A sheet of GeBiInTe4 was studied in DFT-LDA (remark: doubtful), where its electron affinity equals 4.79 eV. A two-dimensional crystal of BiAsN2F2 was studied in PBE+D3, where its electron affinity equals 3.69 eV. Within HSEsol, a sheet of Bi2ScIn3Sb2Te12 (+3% biaxial strain in its plane) is found to have an electron affinity of 5.06 eV. A two-dimensional crystal of WMoS3Se (+1.6% in-plane uniaxial strain perpendicular to the shortest lattice vector, other dimensions fixed) was studied in DFT-LDA (remark: doubtful), where its electron affinity equals 4.61 eV. Within DFT (PBEsol), a two-dimensional crystal of tin dichloride (SnCl2) is found to have an electron affinity of 4.38 eV. A two-dimensional crystal of tin(II) oxide (SnO) was studied in DFT (r2SCAN), where its electron affinity equals 2.36 eV. A sheet of InSe (-1.2% uniaxial strain in its plane, at right angles to a shortest lattice vector) was studied in DFT (PBE), where its electron affinity equals 4.45 eV. Within DFT (PBE), a sheet of Mo2S3Se (remark: doubtful) is found to have an electron affinity of 4.35 eV. Within DFT (PBEsol), a two-dimensional crystal of GST-124 (GeSb2Te4) (remark: doubtful) is found to have an electron affinity of 4.18 eV. Within DFT (r2SCAN), a two-dimensional crystal of MoSeTe (remark: doubtful) is found to have an electron affinity of 4.40 eV. Within r2SCAN+rVV10, a two-dimensional crystal of tungsten sulfide selenide (WSeS) (remark: doubtful) is found to have an electron affinity of 3.46 eV. Within HSE06@PBE, a two-dimensional crystal of zinc monoxide (ZnO) is found to have an electron affinity of 3.07 eV. Within HSE06@PBE, a two-dimensional crystal of WSeTe (under an in-plane biaxial strain of +0.8%) (remark: doubtful) is found to have an electron affinity of 3.65 eV. Within DFT-LDA, a two-dimensional crystal of InGaSe2 (under an in-plane biaxial strain of +4%) (remark: doubtful) is found to have an electron affinity of 5.00 eV. Within DFT (PBEsol), a two-dimensional crystal of GeSb2Se4 (remark: doubtful) is found to have an electron affinity of 4.78 eV. A two-dimensional crystal of In2SeS (under an in-plane biaxial strain of +1.2%) was studied in DFT (PBE) (remark: doubtful), where its electron affinity equals 5.05 eV. Within DFT-LDA, a two-dimensional crystal of rubidium iodide (RbI) is found to have an electron affinity of 1.32 eV. Within hybrid DFT (HSE06), a two-dimensional crystal of molybdenum(IV) telluride (MoTe2) is found to have an electron affinity of 3.52 eV. A sheet of CdCl2 was studied in DFT (PBE), where its electron affinity equals 4.16 eV. Within DFT (r2SCAN), a two-dimensional crystal of BiVBr6 (uniaxially strained by +3% along a shortest lattice vector) is found to have an electron affinity of 5.81 eV. Within DFT (PBE), a sheet of BiSbSeTe2 (remark: doubtful) is found to have an electron affinity of 4.57 eV. A two-dimensional crystal of InGaSSe was studied in DFT (PBE) (remark: doubtful), where its electron affinity equals 3.88 eV. Within PBE0@PBE, a sheet of InGa5Te6 (+1.2% biaxial strain in its plane) is found to have an electron affinity of 3.09 eV. Within DFT (r2SCAN), a two-dimensional crystal of AuHO2 (uniaxially strained by -0.75% along a shortest lattice vector) (remark: doubtful) is found to have an electron affinity of 5.00 eV.